Computed values

Crystal	System	Functional	Remark	Total energy relative to the wurtzite-structure film [meV per formula unit]
AlN:Mg,Zr (16.7 and 16.7 cat%, respectively), layered hexagonal structure with the layers fixed flat	clamped to the wurtzite phase's (0001) plane at 0% biaxial strain, one quasi-random Al32Mg8Zr8N48 cell	r²SCAN	not checked against measurements	262.3